When RbKNaH3 [P21/m] is calculated with r²SCAN, the energy separation between the two highest valence bands is 0.04 eV.
When Sr2SiO3Cl2 [I4/m] is calculated with r²SCAN, the energy separation between the two highest valence bands is 0.02 eV.
When C19H17BrO2 [P21] is calculated with r2SCAN+rVV10, the energy separation between the two highest valence bands is 0.00 eV.
We ran r2SCAN+rVV10 on SnSb6Te10 [R-3m] and found that its energy separation between the two highest valence bands is 0.09 eV.
We ran r2SCAN+rVV10 on C13H14BrNO [P21] and found that its energy separation between the two highest valence bands is 0.12 eV.
We ran r²SCAN on K2NaLiO2 [Ibam] and found that its energy separation between the two highest valence bands is 0.00 eV.
When CsYIn2Br6 [R3] is calculated with r2SCAN+rVV10, the energy separation between the two highest valence bands is 0.58 eV.
When Zn3P2S8 [P-3m1] is calculated with r²SCAN, the energy separation between the two highest valence bands is 0.15 eV.
When K3AuO2 [P42/mnm] is calculated with r²SCAN, the energy separation between the two highest valence bands is 0.00 eV.
We ran r2SCAN+rVV10 on Na5AtBr4 [C2/m] and found that its energy separation between the two highest valence bands is 0.64 eV.
We ran r²SCAN on NaBrF6 [R-3] and found that its energy separation between the two highest valence bands is 1.49 eV.
When NdSbO4 [P21/c] is calculated with r²SCAN, the energy separation between the two highest valence bands is 0.00 eV.
We ran r²SCAN on LiIO3 [P42/n] and found that its energy separation between the two highest valence bands is 0.00 eV.
When C14H13N3O4S [P-1] is calculated with r2SCAN+rVV10, the energy separation between the two highest valence bands is 0.09 eV.
When HfSnF6 [C2/m] is calculated with r²SCAN, the energy separation between the two highest valence bands is 2.89 eV.
We ran r2SCAN+rVV10 on RbLuSe4 [P4/nbm] and found that its energy separation between the two highest valence bands is 0.80 eV.
We ran r2SCAN+rVV10 on Rb2KLuBr6 [Fm-3m] and found that its energy separation between the two highest valence bands is 0.00 eV.
When YAsO3 [R3m] is calculated with r²SCAN, the energy separation between the two highest valence bands is 0.23 eV.
We ran r²SCAN on FrAcO2 [P63/mmc] and found that its energy separation between the two highest valence bands is 0.00 eV.
When Sr4SbAsO [I4mm] is calculated with r2SCAN+rVV10, the energy separation between the two highest valence bands is 0.00 eV.
When C19H16F4O [P-1] is calculated with r2SCAN+rVV10, the energy separation between the two highest valence bands is 0.07 eV.
When Li4Dy3TmS8 [R-3m] is calculated with r²SCAN, the energy separation between the two highest valence bands is 0.05 eV.
When Rb3Mg2I2Br5 [I4/mmm] is calculated with r2SCAN+rVV10, the energy separation between the two highest valence bands is 0.00 eV.
We ran r²SCAN on AgBiCdF6 [P-6] and found that its energy separation between the two highest valence bands is 0.00 eV.
We ran r2SCAN+rVV10 on SeOCl2 [P21/c] and found that its energy separation between the two highest valence bands is 0.00 eV.
We ran r²SCAN on Na3SnSiO4(BO3) [P21/m] and found that its energy separation between the two highest valence bands is 0.00 eV.
When Cu2InGaSe4 [I-42m] is calculated with r²SCAN, the energy separation between the two highest valence bands is 0.00 eV.
We ran r²SCAN on ScSe2 [C2/m] and found that its energy separation between the two highest valence bands is 0.63 eV.
When ZnGa2Te2S2 [C2] is calculated with r2SCAN+rVV10, the energy separation between the two highest valence bands is 0.46 eV.
When RbRe3Br10 [C2/m] is calculated with r2SCAN+rVV10, the energy separation between the two highest valence bands is 0.06 eV.
When C16H12I2N4 [P21/c] is calculated with r2SCAN+rVV10, the energy separation between the two highest valence bands is 0.00 eV.
We ran r2SCAN+rVV10 on NaHg2InS4 [I-42m] and found that its energy separation between the two highest valence bands is 0.07 eV.